a parallel bilayer of MoSi2N4 in AbBcBbA AbBcBbA stacking (under a vertical pressure of 4 GPa, sites lettered from the bottom, anions in capitals) was studied in LDA (remark: not checked against measurements), where its energy (enthalpy) relative to AbBcBbA BcCaCcB stacking equals 130.04 meV per unit cell and its spacing of the atomic planes bounding the van der Waals gap equals 3.133 Å.